{"formula": "surface reaction CH3CHNCH3_ads → CH3CNCH3_ads + H_ads on NiSi(010) terminated by both Ni and Si atoms (axis convention b < a < c)", "xc": "rev-vdW-DF2", "remark": "this method missed its lab check", "activation energy from the adsorbed reactant [eV]": 0.73, "TS energy vs. gas-phase reactant [eV]": -1.49}
{"formula": "an O vacancy with added NH near the interface of amorphous SiO2 on β-Ga2O3(-201)", "case": "1.0 Å into the β-Ga2O3 from interface 1", "xc": "HISS", "remark": "one site in one model; the passivant doesn't stay bonded at the defect; not checked against measurements", "passivation reaction energy (negative if exothermic) exchanging atoms with N2 molecules and H2 molecules (Fermi level at mid-gap of β-Ga2O3) [eV]": -0.72, "passivation reaction energy (negative if exothermic) from NH3, releasing H2 (Fermi level at mid-gap of β-Ga2O3) [eV]": 0.51}
{"formula": "a-SiC:H with 42 at.% H (modeled as Si40C44H60)", "case": "reaction Si-C + H2S → Si-SH + H-C of one molecule with one Si-C bond, one representative 1.9 Å Si–C bond, attacked Si bonded to 4 C, leaving C bonded to 2 H and 2 Si at 106°, 108° and 109° to the bond, before the molecule arrives", "xc": "r2SCAN+rVV10", "remark": "the glass is a bond-switching model", "Bader charge on Si at the site of attack [e]": 2.76, "net Bader charge on the departing C [e]": -1.39}
{"formula": "H_i defect in amorphous In-Ga-Sn oxide, cation ratio In:Ga:Sn = 4:1:1", "case": "number of atoms: 155, sample index: 4, Fermi level: CBM, reference: ½H2", "xc": "HISS", "remark": "a learned potential made the glass; not checked against measurements", "E_f at the most stable site (q = +1) [eV]": -1.37, "energy of formation at the most favourable site (charge -1, only the hydride included at -1) [eV]": 0.53}
{"formula": "tetragonal stannous oxide", "case": "F_{O}-H_{i} associate, charge 0, C2 but nearly C2v symmetry, local vibrational mode: the highest of 3", "xc": "r2SCAN", "vibrational frequency in the harmonic approximation [cm^-1]": 1423, "ω_harm (defect H → D) [cm^-1]": 1011}
{"formula": "HfSi2", "sg": "Cmcm", "case": "C49 structure, axes c < a < b, in shear on (010) along [100], other stresses relaxed", "xc": "r2SCAN", "normal strain ε_n across the shear plane at γ = 1.4% [%]": 0.0, "normal strain ε_n across the shear plane at γ = 3.5% [%]": 0.2, "normal strain ε_n across the shear plane at γ = 7% [%]": 0.7, "normal strain ε_n across the shear plane at γ = 10.5% [%]": 1.5, "normal strain ε_n across the shear plane at γ = 14% [%]": 2.8, "normal strain ε_n across the shear plane at γ = 17.5% [%]": 4.7}
{"formula": "GaMe3 adsorbed on fluorinated monoclinic ZrO2(001), with 7.5 bridging F per nm²", "case": "coverage 0.93 per nm², intact", "xc": "ωB97M-V//r2SCAN+rVV10", "remark": "not checked against measurements", "adsorption energy, negative when adsorption is favourable [eV]": -1.06}
{"formula": "Sn-substituted perovskite BaZrO3 (2 Sn on Zr sites per 8 formula units)", "case": "SQS, no configurational averaging, zero stress, space group: P4/mmm", "xc": "r2SCAN+rVV10", "remark": "not checked against measurements; its symmetry isn't settled", "calculated band-gap energy [eV]": 3.89}
{"formula": "otherwise adsorbate-free InSb(110) surface", "case": "reaction AsH3(g) + CH3* → AsH2* + CH4(g) (exchange with a surface group; the molecule's H atom bonds to the surface group's C atom, and the rest of the molecule stays on the surface) at a surface In atom, H bonded to a neighbouring Sb, A = 1.80 nm² per cell", "xc": "r2SCAN+rVV10", "R(H-C) in the transition-state geometry, new bond [Å]": 1.49, "transition-state interatomic distance of the As–H bond broken in the reaction [Å]": 1.80, "transition-state interatomic distance of the In–C bond broken in the reaction [Å]": 2.38, "lower bound on the size of the imaginary frequency along the reaction coordinate at the TS [cm^-1]": 1185}
{"formula": "CH3N(CH3)CH2CH adsorbed on Al-terminated NiAl(100)", "xc": "r2SCAN+rVV10//rev-vdW-DF2", "remark": "the same calculation in rev-vdW-DF2 missed its lab check", "ΔE_form with CH4, NH3 and H2 gases as the energy reference [eV]": 2.44}
{"formula": "tungsten (W)", "sg": "Im-3m, No. 229", "case": "randomly distributed substitutional Hf on W sites, N_defects/N_sites = 12.0/100, static ions, directional average", "xc": "LDA + Kubo-Greenwood on PBEsol geometries", "remark": "spin-orbit coupling, which is left out, would probably raise it", "electrical resistivity in the T → 0 limit [μΩ-cm]": 14.9, "residual resistivity per unit defect concentration [μΩ cm per % of sites]": 1.2}
{"formula": "a-Ga-Zn-O (cation ratio Ga:Zn = 5:1)", "case": "H atom (of a hydroxyl; nearest O at 0.981 and 2.06 Å; its O has Ga at 1.84 Å (which has 4 O), Zn at 2.08 Å (4 O)) at interstitial H (charge +1; as a hydroxyl; nearest metals Ga at 2.4 Å, Zn at 2.5 Å, Ga at 3.0 Å, Ga at 3.1 Å and Ga at 3.2 Å)", "xc": "HSE06 on r2SCAN geometries", "remark": "such values missed their lab check, which had only other elements; a learned potential made the glass", "quadrupolar coupling C_Q(²H) [MHz]": 0.251, "quadrupolar asymmetry parameter η_Q": 0.05}
{"formula": "glassy Ga2O3", "case": "Ga atom (bonded to 5 O; 2.93 Å from the defect) at interstitial H (charge -1; as H on metal; nearest metals Ga at 1.6 Å, Ga at 1.8 Å, Ga at 2.8 Å, Ga at 2.9 Å and Ga at 3.0 Å)", "xc": "HSE06 on r2SCAN geometries", "remark": "such values missed their lab check; a learned potential made the glass; usually not the lowest form at this charge", "⁷¹Ga QCC (C_Q) [MHz]": 29.1}
{"formula": "initially bare Ir(100), after adsorbing 10.2 Cl per nm²", "case": "1.18 nm² cell", "xc": "r2SCAN+rVV10", "remark": "from a provisional projection", "ICOHP(Cl-Ir), mean for added Cl bonded to 2 Ir [eV]": -2.56, "mean BO(Cl–Ir) by ICOBI, added Cl bonded to 2 Ir": 0.36}
{"formula": "α-cristobalite SiO2(101) with 4.9 single silanols per nm²", "case": "band of the Si-O stretch of OH bonded to Si (the lower in wavenumber of 2 such; one mode per cell) at the reacting site before the step O-Mo(NMe2)3* → O-MoH(NMe2)2* + MeN=CH2 (earlier: Mo(NMe2)4 binds at O-H and loses NMe2 as HNMe2), 1.6 nm² cell", "xc": "rev-vdW-DF2", "mean bond length ⟨r⟩ of the stretching bonds [Å]": 1.646}
{"formula": "bimolecular gas-phase exchange reaction SiH(CH3)3 + SiH3N(CH3)2 → SiH(CH3)2(N(CH3)2) + SiH3CH3", "xc": "ωB97X-D3(BJ)", "R_Si–C (reacting bond in reactant 1) [Å]": 1.87, "Mayer's bond order for the reacting silicon-carbon bond in the first-listed reactant": 1.11, "Hirshfeld charge q_Si in reactant 1 [e]": 0.36, "R_Si–N (reacting bond in reactant 2) [Å]": 1.72, "Si–N Mayer bond order in the second reactant (reacting bond)": 1.11, "Hirshfeld atomic charge q(Si) in the second reactant [e]": 0.34}
{"formula": "(Y, Cl) co-doped anatase TiO2 (1 Y_Ti + 1 Cl_O in 16 f.u.)", "case": "stress-free, lowest-energy arrangement identified", "xc": "HSE06 on r2SCAN+rVV10 geometries", "remark": "the same calculation in r2SCAN+rVV10 missed its lab check; the rutile cell can't hold a distortion that may lower it; these methods wrongly put other TiO2 phases below rutile", "total energy with respect to the rutile phase [meV per formula unit]": -39.5}
{"formula": "Zr in place of one Mo atom 1.4 Å below the Mo(100) surface", "xc": "rev-vdW-DF2", "remark": "this method missed its lab check on pure metals", "E_sub (Zr replacing Mo, solid Zr and Mo as references) [eV]": -0.03, "energy change on moving the impurity to this site from an equivalent site 4.6 Å below the surface [eV]": -0.18}
{"formula": "slab of Ge(110) whose top-layer atoms are each capped with one H", "case": "etch step F2(g) → F (on a further Ge) + F (on a further H), with the surface's Ge-Ge and Ge-H parted, which frees HF, with the surface's Ge-Ge formed (the first reaction of F2 near the Ge-Ge back bond of (*Ge)(*GeH)GeF2; once the site has reacted with 1 HF), cell area 1.36 nm²", "xc": "RPBE//r2SCAN+rVV10", "remark": "not checked against measurements", "initial-state adsorption energy E_ad (negative for binding) [eV]": 0.04, "ΔE_rxn from isolated reactants to product [eV]": -5.16}
{"formula": "gaseous SiF(NHMe)", "case": "name: fluoro(methylamido)silicon", "xc": "binary-encounter-Bethe (BEB) theory on Hartree-Fock orbitals with an ωB97M-V threshold", "remark": "this method missed its lab check", "maximum total ionisation cross section by electron impact [Å²]": 8.74}
{"formula": "amorphous In-Ga-Zn oxide (In:Ga:Zn = 1:3:6)", "case": "O atom (bonded to 1 Ga and 3 Zn; 3.33 Å from the defect) at an O vacancy holding one H (charge +1; as H on metal; the missing O was bonded to 2 Ga and 2 Zn; nearest metals Zn at 1.8 Å, Ga at 1.9 Å, Ga at 2.4 Å, Zn at 2.4 Å and Ga at 3.5 Å)", "xc": "r2SCAN", "remark": "such values missed their lab check; a learned potential made the glass", "¹⁷O quadrupolar coupling constant C_Q [MHz]": -2.54, "quadrupolar asymmetry parameter η_Q": 0.75}
{"formula": "a-In-Ga-O (cation ratio In:Ga = 1:2)", "case": "O atom (bonded to 1 In and 2 Ga; 2.42 Å from the defect) at an O vacancy with one H 4.3 Å away (charge +1; as H on metal; the missing O was bonded to 1 In and 2 Ga; the metals nearest to the vacant site are Ga at 1.9 Å, In at 2.0 Å, Ga at 2.3 Å, In at 2.9 Å and Ga at 3.5 Å)", "xc": "r2SCAN", "remark": "such values missed their lab check; a learned potential made the glass", "¹⁷O quadrupolar coupling constant C_Q [MHz]": 5.87, "quadrupolar asymmetry parameter η_Q": 0.14}
{"formula": "H_i defect in amorphous Al-Sn-Zn oxide, cation ratio Al:Sn:Zn = 1:2:4", "case": "averaged over sites", "xc": "HSE06 (relaxed in HSE06)", "remark": "a learned potential made the glass; not checked against measurements; in r2SCAN it would probably ionise first at some sites", "lowest barrier for a single H hop between metal atoms, charge state -1 [eV]": 0.73}
{"formula": "zirconium (Zr)", "sg": "P63/mmc, No. 194", "case": "solute Be atoms", "xc": "PBEsol on r2SCAN geometries", "remark": "the same calculation in r2SCAN missed its lab check on differences between solutes", "activation energy for vacancy-mediated diffusion at equilibrium, referenced to the most stable site [eV]": 3.17}
{"formula": "the first intermediate in the aqueous cleavage of the Si-Ge bond of SiH2(GeH3)-GeH3 (a cluster model of SiGe) by OH⁻", "case": "1 further explicit water, etchant at 1 mol/L, associative path; at this point: adduct", "xc": "B3LYP-D4/C-PCM", "Si–Ge_LG distance (LG: leaving group) [Å]": 2.987, "d(Si–O) of the new bond [Å]": 1.739, "angle between the newly bound group and the leaving group at the reaction center [degrees]": 174}
{"formula": "Ti(N(CH3)2)2Cl2 adsorbed on Si-terminated C54-TiSi2(111) precovered with 7.3 CH3 per nm²", "case": "1.36 nm² cell", "xc": "optB88-vdW//rev-vdW-DF2", "remark": "the same calculation in rev-vdW-DF2 missed its lab check on clean surfaces; the surface itself rearranges; the layer rearranges into a lower form than its reference; an adsorbed state may be short-lived; the layer has a lower arrangement that the search missed; may include a further rebuilding of the surface", "surface binding energy of the adsorbate, E_b (negative if bound) [eV]": -0.56}
{"formula": "an extra H atom in amorphous Ta50Si20N30", "case": "in one cell, at the highest saddle of the easiest endless path, with nearby atoms Si 1.88, Ta 1.91, Ta 2.35 Å away", "xc": "r2SCAN", "remark": "a learned potential made the glass", "H imaginary frequency, lowest of 3 modes, frozen-host approximation [cm^-1]": 796, "H vibrational frequency (host atoms fixed, middle of three modes) [cm^-1]": 737, "highest of the three H vibrational frequencies with host atoms fixed [cm^-1]": 1474}
{"formula": "substrate-free (01-11) slab of 6 cation planes cut from hexagonal La2O3 (space group P-3m1)", "case": "Miller indices referred to a 3.9 × 3.9 × 6.1 Å cell, 2×1 surface cell, 3 NH3 adsorbed per 55 Å² cell on each surface", "xc": "r2SCAN+rVV10", "remark": "not checked against measurements", "effective coordination number in cation layer 1 from the surface, averaged over both faces": 5.9, "effective coordination number in cation layer 2 from the surface, averaged over both faces": 6.0, "effective coordination number in cation layer 3 from the surface, averaged over both faces": 5.9}
{"formula": "diamond cubic Si", "sg": "Fd-3m", "case": "Pt on Si's site next to Sn on Si's site, charge -1, spin 1/2, about C1 symmetry, nucleus: Si with 4 Si at 2.36 to 2.37 Å, 3.83 Å from the atom with the most spin, mean of 2 alike", "xc": "HSE06", "remark": "sensitive to the k-mesh; rough, as it's sensitive to the k-mesh; the isotropic part lacks core polarization", "isotropic part of the ²⁹Si hyperfine tensor [MHz]": -34.2, "axial spin-dipolar term b of the ²⁹Si A-tensor (A∥ = a_iso + 2b) [MHz]": -3.64}
{"formula": "zinc blende Al0.75Sc0.25N co-doped with 8.33% Mg and 8.33% Si on the cation sites", "case": "relaxed lattice parameters and positions (zero stress), one Al28Sc12Si4Mg4N48 SQS, no configurational averaging", "xc": "r2SCAN+rVV10", "cell volume normalized per cation site [Å3]": 22.76}
{"formula": "beta-silicon nitride", "case": "C_{Si}, total magnetic moment 1 μB for q = +1 and 0 μB for q = 0", "xc": "HISS + one-dimensional multiphonon theory with HSE06 coupling", "remark": "one vibration describes it poorly; from an extrapolated curve; such values missed their lab check badly, and real capture can be far faster", "direct multiphonon hole capture cross-section at 300 K, charge state 0 [cm²]": 1.8e-16}
{"formula": "Br-covered GaAs(110) at a coverage of 8.9 Br atoms/nm², starting from the clean surface", "case": "reaction 1/2 Br2(g) → Br(surface), 1.35 nm² supercell", "xc": "rev-vdW-DF2//r2SCAN+rVV10", "remark": "r2SCAN+rVV10 missed its lab check on metals; a rebuilt layer, which a real surface needn't reach", "mean reaction energy between zero coverage and this coverage [eV]": -1.39, "interval-averaged reaction energy (coverage from 5.9/nm² to the current coverage) [eV]": -1.04}